Calculated properties

* Ga5Co4Rh (No. 123), ε_[001] = +0.5%, uniaxial: DFT (PBEsol) net magnetization 0.06 μ_B/atom
* RuSrBa2O6 (No. 148): sX-LDA net magnetization 0.20 μ_B/atom
* Cd2Pd5Ni (No. 139): DFT-LDA net magnetization 0.10 μ_B/atom
* Ni3In (Pm-3m), +4.5% shear strain between [001] and [110]: HSE06 hybrid DFT net magnetization 0.35 μ_B/atom
* cobalt metastannate (CoSnO3) (No. 148), ε_[0001] = -2%, uniaxial: r2SCAN meta-GGA net magnetization 0.60 μ_B/atom
* UCo2Ge2 (I4/mmm): DFT (PBEsol) net magnetization 0.54 μ_B/atom
* MnNi (Cmmm): MS-B86bl net magnetization 1.88 μ_B/atom
* GdAu2Mg (Fm-3m): LDA+U net magnetization 1.82 μ_B/atom
* VTaHf5C3 (No. 156), at 3 gigapascals: r2SCAN meta-GGA net magnetization 0.18 μ_B/atom
* BaSrCo2O6 (P-6m2): DFT (PBEsol) net magnetization 0.20 μ_B/atom
* Al5Co4W (No. 123): DFT-LDA net magnetization 0.00 μ_B/atom
* Co2Ag3Ti3 (No. 166), cell parameters taken from Ti3Ag3Pt2: r2SCAN meta-GGA net magnetization 0.45 μ_B/atom